Calculated properties

Compound; Space group; System; Theory; Result
trigonal WCrInScO8; P3m1, trigonal; -; HSE06 hybrid DFT; computed band gap 3.24 eV
tetragonal Sn2GaAu7Sb2; I4/mmm, tetragonal; neutral Ga_Sn, 24-atom cell; DFT (PBEsol); density of states within about 0.4 eV of the Fermi level 0.451 states/eV per atom